Computed values

tetragonal InAl2P2As in I-4m2 | PBEsol | density ρ: 3.709 g/cm^3 | ⟨dNN⟩: 2.422 Å | cell length a: 4.011 Å | unit-cell parameter c: 17.01 Å | mean bond length between the As site and its 4 nearest neighbours: 2.456 Å
hexagonal Ti6PtAl2 in P-62m | r2SCAN | density ρ: 5.892 g/cm^3 | ⟨dNN⟩: 2.681 Å | cell length a: 7.514 Å | unit-cell parameter c: 3.091 Å | d_avg (Ti site to first-shell neighbours): 2.930 Å